potassium palladium oxide K₂PdO₂ [Immm], (1 1 0)-oriented surface by r²SCAN+rVV10 => surface energy 0.64 J/m^2
orthorhombic W₂C (1 0 2) by r2SCAN => surface energy 2.74 J/m^2
Pb₅O₄I₂ (1 0 0) [C2/m] by r²SCAN+rVV10 => surface energy 0.30 J/m^2
titanium selenide TiSe₂ [P3̄m1], (0001)-oriented surface by PBE => surface energy 0.01 J/m^2
Be (101̄0) [P6₃/mmc] by r2SCAN => surface energy 1.97 J/m^2 [measured: Be (hcp, P63/mmc): mean surface energy = 1 J/m²]
TlZrTe2 [P3m1], (0001) surface, another cut by r²SCAN+rVV10 => surface energy 0.29 J/m^2
platinum gallium phosphide Pt₅GaP [P4/mmm], (1 1 3)-oriented surface by r2SCAN => surface energy 1.53 J/m^2
strontium calcium tin oxide SrCa₂SnO [P4/mmm], (1 1 0)-oriented surface by r2SCAN => surface energy 0.77 J/m^2
TiS [P63/mmc], (11-20) surface by PBE => surface energy 1.17 J/m^2
intermetallic CaPdBi (1 1 0) [F4̄3m] by r²SCAN+rVV10 => surface energy 0.91 J/m^2
actinium rhodium antimonide AcRhSb [Pnma], (1 0 1)-oriented surface by r2SCAN => surface energy 0.72 J/m^2
BaIn2Te4 [Cccm], (011) surface by r²SCAN+rVV10 => surface energy 0.31 J/m^2